Compound & System & Method & Remark & Result \\
\hline
rutile TiO$_{2}$ & Si incorporated on the Ti sublattice, each chemical potential set to the energy per atom of the pure element & HSE06 & a hybrid suits this metal reservoir poorly; not checked against measurements & defect formation energy with E$_{F}$ halfway between the VBM and CBM 2.04 eV; defect charge state q (E$_{F}$ at midgap) 0.00 e; ΔE$_{f}$(q = +2) with the Fermi energy at the VBM 0.77 eV; ΔE$_{f}$(q = 0) with the Fermi energy at the VBM 2.04 eV \\
gas-phase dissociation Ta(tBu)F4⁻ → TaF4 + tBu⁻ & - & ωB97M-V//ωB97X-D3(BJ) & not checked against measurements & dissociation energy D_0 3.81 eV \\